Zr3ScAu4 (I4mm) was studied in hybrid DFT (HSE06) (remark: doubtful: the cell and its end members may not have kept one structure), where its excess enthalpy over a mechanical mixture of P4/nmm ZrAu and P4/nmm ScAu equals 20.97 meV per atom. Within MACE-MPA-0 (machine-learned potential), Au2ScZr (#99) (remark: doubtful: the cell and its end members may not have kept one structure) is found to have an excess enthalpy over a mechanical mixture of P4/nmm ZrAu and P4/nmm ScAu of 27.31 meV per atom.